Computed values

crystal  symmetry  case  theory  remark  result
La₂AgBi  P4/mmm  -  GGA-PBEsol  -  N(E) within ~0.4 eV of EF 0.880 states/eV per atom
chromium sulfide chloride  Pmmn  two-dimensional crystal, 1L nanosheet  vdW-DF  -  energy of cleavage 0.3 J/m^2
ZrRh₃Zn₂(101̄0)  P3̄m1  7.5 Å slab  HSE06 hybrid DFT  doubtful: it includes the strain energy of another functional's geometry  surface formation energy 2.1 J/m^2
MoPt₂Si₃  Pmc2₁  In atom occupying a Si lattice site (In(Si)) (next to 1 Mo, 5 Pt and 2 Si), site fraction 1/12  r2SCAN meta-GGA  -  unit-cell parameter a 3.501 angstrom; lattice constant b 9.316 angstrom; unit-cell parameter c 5.538 angstrom; mean dopant-site bond length (CN = 8) 2.727 angstrom; change in cell volume per atom 2.292 %